DFT results

According to DFT-PBEsol, Hg₄Zn₄S₇Se (P3m1, No. 156) has an average volume per atom of 22.5 Å³ per atom.
According to DFT (r2SCAN), Ca2VO3 (Immm) (-1.6% uniaxial strain along [010]) has an average volume per atom of 12.1 Å³ per atom.
At the DFT (LDA) level, Ta₃Mo₂ (I4/mmm, No. 139) shows an average volume per atom of 16.3 Å³ per atom.
At the rVV10 level, ZrTe2 (R-3m) (at 4.5 GPa) shows an average volume per atom of 28.9 Å³ per atom.
At the PET-OMat-S+D3(BJ) (machine-learned potential) level, HfTi₂GeO₈ (Imm2, No. 44) shows an average volume per atom of 10.8 Å³ per atom.
At the hybrid DFT (HSE06) level, Cd₂MgSe₂Te (Immm, No. 71) shows an average volume per atom of 23.9 Å³ per atom.
At the DFT-PBEsol level, CsRb2Ir3Se6 (Cm) shows an average volume per atom of 24.0 Å³ per atom.
At the r²SCANh level, stannite Cu₂CdSiTe₄ (I4̄2m, No. 121) shows an average volume per atom of 27.9 Å³ per atom.